Simulation summary

Formula, Symmetry, Case, Functional, Remark, ΔE_f [eV]
BiIn2Ni2, No. 156, "neutral Ni self-interstitial, 30-atom cell, from the pure elements", PET-OMat-S (machine-learned potential), -, 0.69
Au2Ba5Sr2, No. 164, "neutral Sr self-interstitial, 36-atom cell, from the pure elements", SCAN+rVV10, doubtful: it includes the strain energy of another functional's geometry, 1.30
Sc3Ni4Ge4, Immm, "neutral Ni-on-Ge antisite (9-fold site), 33-atom cell, from the pure elements", GGA-PBEsol, -, 1.66
CRu2YZn2, No. 123, "neutral Y vacancy, 24-atom cell, from the pure elements", r2SCAN+D3(BJ)-ATM+SOC, -, 4.64
Al2NP, No. 31, "neutral O interstitial, 32-atom cell, from the pure elements", r2SCAN+rVV10, doubtful: it includes the strain energy of another functional's geometry, -2.87
HfSi2Ta3, No. 42, "neutral Hf antisite on the Ta site (next to 4 Hf, 4 Si and 7 Ta), 36-atom cell, from the pure elements", GGA-PBEsol, -, -0.26
AlCr4V, No. 216, "neutral vanadium antisite on the Cr site, 24-atom cell, from the pure elements", PET-OMat-S (machine-learned potential), -, 0.08
CaCo4La, No. 216, "neutral Ca antisite on the Co site, 24-atom cell, from the pure elements", MACE-MPA-0 (machine-learned potential), -, 1.99